First-principles data

Task: estimate the GGA-PBEsol result for tetragonal KBa4Be4V2O6(BO3)4ICl2 (space group P42nm, tetragonal).
Answer: minimum principal strain per unit electric field along the polar axis -1.2 pC/N, k²_max (thickness-shear mode) 3.5 %, largest thin-film transverse piezoelectric coefficient e31,f 0.29 C/m2 and max. harvester FoM e31,f²/ε 1.0 GPa

Q: What does r2SCAN meta-GGA give for trigonal Ba9La2Ti12O36 (barium lanthanum titanium oxide) (space group P3m1, trigonal)?
A: The minimum principal strain per unit electric field along the polar axis is 6.5 pC/N, the k²_max (thickness-shear mode) is 74.7 %, the largest thin-film transverse piezoelectric coefficient e31,f is 15.46 C/m2 and the max. harvester FoM e31,f²/ε is 92.7 GPa.

Q: What does r2SCAN meta-GGA give for orthorhombic LiGaAl2O5 (lithium gallium aluminum oxide) (space group Ima2, orthorhombic)?
A: The minimum principal strain per unit electric field along the polar axis is -2.1 pC/N, the largest shear piezoelectric strain constant is 20.1 pC/N and the k²_max (thickness-shear mode) is 11.9 %.

Q: What does r2SCAN meta-GGA give for NaBa4Be2Zr2B6O18ICl2 (space group P42nm)?
A: The minimum principal strain per unit electric field along the polar axis is -5.9 pC/N, the k²_max (thickness-shear mode) is 13.3 %, the largest thin-film transverse piezoelectric coefficient e31,f is 0.68 C/m2 and the max. harvester FoM e31,f²/ε is 5.3 GPa.

Q: What does r2SCAN meta-GGA give for Li3MgZrNb3W4O24 (space group R3)?
A: The minimum principal strain per unit electric field along the polar axis is 0.3 pC/N, the k²_max (thickness-shear mode) is 62.6 %, the largest thin-film transverse piezoelectric coefficient e31,f is 6.00 C/m2 and the max. harvester FoM e31,f²/ε is 69.2 GPa.

Q: What does r2SCAN meta-GGA give for monoclinic Ca2Nb2O7 (calcium niobium oxide) (space group P21, monoclinic)?
A: The minimum principal strain per unit electric field along the polar axis is -2.8 pC/N, the k²_max (thickness-shear mode) is 1.8 % and the largest thin-film transverse piezoelectric coefficient e31,f is 0.87 C/m2.